First-principles data

1. B2 lithium auride: r2SCAN, for the best-conducting or the mean polarisation energy of the first plasmon for the polarisation of highest conductivity or averaged over polarisations 7.81 eV
2. In3Ba in Pm-3m, wavelength: 633, thickness: 10: PBE, for the best-conducting or the mean polarisation energy of the first plasmon for the polarisation of highest conductivity or averaged over polarisations 10.14 eV